Calculated properties

Formula, Symmetry, Theory, Result
VMnCoSi, "F-43m, No. 216", r²SCAN, nearest-neighbour bond length d(Co–Si) 2.43 Å; nearest-neighbour bond length d(Mn–Si) 2.43 Å; nearest-neighbour bond length d(V–Mn) 2.43 Å
K2U2HfS6, "C2/m, No. 12", r²SCAN+rVV10, number of electrons in occupied 3p states per K atom 6.0; occupied K 3p band centre relative to E_F -15.11 eV; number of electrons in occupied 6d states per U atom 2.1; number of electrons in occupied 5f states per U atom 3.1; occupied U 5f band centre relative to E_F -0.69 eV; number of electrons in occupied 5d states per Hf atom 2.6